* cubic AsTe [Fm-3m], +2.4% axial strain in the [111] direction: DFT-PBE lattice parameter a 5.933 Å, crystal density 6.445 g/cc, ⟨dNN⟩ 2.967 Å, smallest first-neighbour distance of arsenic 2.967 Å, distance from arsenic to the furthest atom in its first coordination sphere 2.967 Å, mean lateral strain ε_lat -0.958 %
* rhombohedral HfNb2VC4 [R3m], biaxially strained by +1% in the (0001) plane: MACE-MPA-0 (machine-learned potential) energy relative to the unstrained structure 3.654 meV/atom, mean biaxial stress (tension positive) 5.220 GPa